Computed values

surface-fluorinated (-111)-oriented monoclinic HfO2 (fluorine areal density 18.3 nm⁻²), surface Hf atom (bonded to 3 O and 4 F, and to F of the adsorbate; 2.2 Å below the adsorbate-free surface's top heavy atom) beside intact adsorbed CHF3, adsorbed at a surface density of 0.76 × 10¹⁴ per cm² by HSE06 ΔSCF on r2SCAN+rVV10 geometries (remark: its lab check passed, but had no case like this; the surface is metastable, as it has a lower form; less sure for a transition metal in a compound) → Hf 4f7/2 CLS relative to the substrate component 1.16 eV